First-principles data

the reaction Ta(NH3)F2* → Ta(NH2)F2* + H* on N-terminated ε-TaN(10-11) by rev-vdW-DF2 (remark: this method missed its lab check) => forward barrier Ea,fwd, referenced to the adsorbed reactant 0.69 eV